Computed values

| Compound | Case | Method | Remark | Initial-state O 1s binding-energy shift (relative to its element's mean in the defect-free film) [eV] | Initial-state O 1s binding-energy shift (relative to the same atom without the defect) [eV] |
|---|---|---|---|---|---|
| a-GaZnO (Ga:Zn = 2:1) | O atom (bonded to 2 Ga and 1 Zn; 2.20 Å from the defect) at an O vacancy (charge 0; the missing O was bonded to 2 Ga and 1 Zn; nearest metals Ga at 1.6 Å, Zn at 1.8 Å, Ga at 2.3 Å, Ga at 2.5 Å and Zn at 3.4 Å) | r2SCAN | not checked against measurements; a learned potential made the glass; with the core hole its sign may differ | 0.03 | 0.65 |